| compound | system | theory | remark | result |
|---|---|---|---|---|
| AbbA CbbC Ga2SSe homobilayer of GaSe-type layers, sequence Se-Ga-Ga-S / S-Ga-Ga-Se from the bottom up | stacking written from the bottom layer up, anion sites capitalized | rev-vdW-DF2 | not checked against measurements | valence-band maximum (VBM) vs. vacuum above the slab -5.754 eV; CB edge position vs. top vacuum level -4.125 eV |
| WS2, 6 layers, AbA/CaC/BcB/CaC/AbA/BcB stacking | stacking written from the bottom layer up, anion sites capitalized | rev-vdW-DF2 with spin-orbit coupling | not checked against measurements | valence band maximum at the Γ point with respect to the top-surface vacuum level -5.444 eV; layer-projected weight of the valence band maximum (VBM) on layer 1 from the bottom 1 %; layer-projected weight of the valence band maximum (VBM) on layer 2 from the bottom 6 %; layer-projected weight of the valence band maximum (VBM) on layer 3 from the bottom 12 %; layer-projected weight of the valence band maximum (VBM) on layer 4 from the bottom 28 %; layer-projected weight of the valence band maximum (VBM) on layer 5 from the bottom 39 % |
| top-layer HfSSe (Se-Hf-S from the bottom) over bottom-layer GaSe, AbbA CbA stacking | sites labeled bottom to top, uppercase for anions and lowercase for cations, strained to the same lattice parameter | HSE06 on r2SCAN+rVV10 geometries | not checked against measurements | E_VBM − E_vac (top-side vacuum, k at 0.17 of Γ→K) -6.171 eV; layer-projected weight of the valence band maximum (VBM) on layer 1 from the bottom 84 %; layer-projected weight of the valence band maximum (VBM) on layer 2 from the bottom 16 %; CBM energy at the M point referenced to the top-surface vacuum level -4.770 eV; layer-resolved CBM weight (layer 1, numbered bottom to top) 0.00 %; layer-resolved CBM weight (layer 2, numbered bottom to top) 100 % |
| parallel bilayer of H-WTe2 on SnS2 in AbC AbA stacking | sites labeled bottom to top, uppercase for anions and lowercase for cations, strained to the same lattice parameter | r2SCAN+rVV10 | not checked against measurements; rough, as the gap is nearly or fully closed | vacuum-aligned VBM at K (upper-side vacuum) -4.943 eV; layer-projected weight of the valence band maximum (VBM) on layer 1 from the bottom 0.00 %; layer-projected weight of the valence band maximum (VBM) on layer 2 from the bottom 100 %; CBM energy at the M point referenced to the top-surface vacuum level -4.898 eV; layer-resolved CBM weight (layer 1, numbered bottom to top) 94 %; layer-resolved CBM weight (layer 2, numbered bottom to top) 6 % |
| an antiparallel bilayer of H-WTe2 on PtS2 in AbC BaB stacking | sites lettered from the bottom, anions in capitals, strained to a common lattice | DFT-LDA | not checked against measurements | valence-band maximum (VBM) vs. vacuum above the slab -4.993 eV; CB edge position vs. top vacuum level -4.498 eV |
| bilayer of GaSe-type Ga2SeTe (Te-Ga-Ga-Se from the bottom) on ZrSe2 in AbC AccA stacking | sites labeled bottom to top, uppercase for anions and lowercase for cations, strained to the same lattice parameter | HSE06 on r2SCAN+rVV10 geometries | not checked against measurements | valence band maximum at the Γ point with respect to the top-surface vacuum level -5.655 eV; layer-projected weight of the valence band maximum (VBM) on layer 1 from the bottom 0.00 %; layer-projected weight of the valence band maximum (VBM) on layer 2 from the bottom 100 %; CBM energy at the M point referenced to the top-surface vacuum level -5.194 eV; layer-resolved CBM weight (layer 1, numbered bottom to top) 99 %; layer-resolved CBM weight (layer 2, numbered bottom to top) 1 % |
| antiparallel bilayer of CdI2-type PbCl2 with AbC AcB stacking | stacking written from the bottom layer up, anion sites capitalized | optB86b-vdW | not checked against measurements | valence-band maximum (VBM) vs. vacuum above the slab -7.474 eV; CB edge position vs. top vacuum level -4.475 eV |
| α-In2Se3-type In2Se2Te QL, atomic order Se-In-Te-In-Se (bottom first) | relaxed from a polar starting structure with the fourfold-coordinated metal at the bottom and the sixfold-coordinated one on top | r²SCAN | not checked against measurements; another form is lower than the polar one | valence-band maximum (VBM) vs. vacuum above the slab -5.905 eV; CB edge position vs. top vacuum level -5.612 eV |